Calculated properties

cubic ScPtCuSn (#216) by DFT (PBEsol) (remark: doubtful) => refractive index at a wavelength of 589 nm 2.406
tetragonal Y₂ZrSb₃ (#139), Bi substituting for Sb (Bi_Sb) (next to 2 Y and 4 Zr), sublattice concentration 1/15 by BEEF-vdW => energy of substitution 0.52 eV
hexagonal Ti₂Ta (10-11) surface (#191), thickness t = 11.3 Å by MGGAC (remark: doubtful: the cells may differ in a second way, such as a distortion that only some of them made, so their differences needn't come from the stated change) => density of states within about 0.2 eV of the Fermi energy 1.670 states/eV per atom
YbZnSn, slab model of the (11-20) surface, with a thickness of about 9 Å by DFT (r2SCAN) => theoretical electronic band gap 0.00 eV
monoclinic AgCrTeF₂ (#10), Cl substituting for F (Cl_F), sublattice concentration 1/12 by hybrid DFT (HSE06) (remark: doubtful: it includes the strain energy of another functional's geometry) => energy of substitution 2.58 eV
monoclinic AgNCO (#11), Te substituting for Ag (Te_Ag), sublattice concentration 1/8 by TASK => total spin magnetic moment of the cell 0.999 μB, maximum spin magnetic moment on a single atom 0.462 μB
orthorhombic FePd₃Cu (100) surface (#63), thickness t = 5.8 Å by DFT-LDA (remark: doubtful: it includes the strain energy of another functional's geometry) => surface energy γ 2.31 J/m²
Ta3NbC (P-1), neutral Ta vacancy (site 1 of 3), 30-atom cell, from the pure elements by hybrid DFT (HSE06) (remark: doubtful: it includes the strain energy of another functional's geometry) => formation energy E_f 3.72 eV